First-principles data

DD-PBE0 gives a peroxide-type STH defect (q = +2) in a-InGaZnO (In/Ga/Zn = 1/3/6) (on atoms within a few Å of an O site at the VBM, initial O–Zn bond lengths 1.83, 1.84 and 1.89 Å, E_F at the CBM, relative to the pristine film) (remark: a learned potential made the glass; not checked against measurements, and a related check on crystals missed; one site in one model) an E_form, charge state +2 of 5.47 eV. DFT (r2SCAN) gives a N₂_i molecule in a-In-Ga-Zn-O at an In:Ga:Zn atomic ratio of 4:2:3 (site next to a void, relaxing at q = 0 to an N₂ molecule with one N–In bond of 2.48 Å and no metal bond on the other N, Fermi level at the CBM, referenced to gas-phase N₂) (remark: a learned potential made the glass; not checked against measurements; without dispersion; one site in one model) an E_form, charge state 0 of 0.92 eV. rev-vdW-DF2 gives CH₂CHC(O)CHCCHC on Ru(0001) (remark: this method missed its lab check) an E_f [CH₄(g)/H₂O(g)/H₂(g) reference] of 5.88 eV. RPBE//rev-vdW-DF2 predicts that ring-C6 adsorbed on Ru/Si-terminated CsCl-type RuSi(110) (ring-C6: a ring of bare carbon atoms) (remark: the same calculation in rev-vdW-DF2 missed its lab check; the surface itself rearranges) has a reaction energy of formation from gaseous CH₄ and gaseous H₂ of 13.75 eV.